ScHf3Pt12 in #123 by MS1 → density of states within about 0.4 eV of the Fermi level 0.297 states/eV per atom
Cu3Ag in C2/m by GGA-PBEsol (remark: doubtful: it relaxed to a cell whose proportions differ from the given one's by over 8%) → density of states within about 0.4 eV of the Fermi level 0.304 states/eV per atom